Simulation summary

Compound & Symmetry & Case & Functional & Remark & Result \\
\hline
tetragonal PbTiO3 & P4mm & Ag on Ti's site & DD-RSH-CAM & this charge state isn't settled & distance from the Ag atom to its nearest neighbour, O (charge +3) 1.94 Å; displacement of the Ag atom from the lattice site (charge +3) 0.27 Å; distance from the Ag atom to its nearest neighbour, O (charge -1) 2.12 Å; displacement of the Ag atom from the lattice site (charge -1) 0.09 Å; distance from the Ag atom to its nearest neighbour, O (charge -2) 2.13 Å; displacement of the Ag atom from the lattice site (charge -2) 0.04 Å \\
ordered inverse spinel zinc orthostannate & P4$_1$22 & silver-on-zinc substitution (AgZn), Wyckoff 4a site, 6-fold coordinated by O, mean neighbour distance 2.13 Å & HSE06 hybrid DFT & this charge state isn't settled & distance from the Ag atom to its nearest neighbour, O (charge +2) 2.01 Å; displacement of the Ag atom from the lattice site (charge +2) 0.10 Å; distance from the Ag atom to its nearest neighbour, O (charge +1) 2.14 Å; displacement of the Ag atom from the lattice site (charge +1) 0.08 Å; distance from the Ag atom to its nearest neighbour, O (charge 0) 2.14 Å; displacement of the Ag atom from the lattice site (charge 0) 0.04 Å \\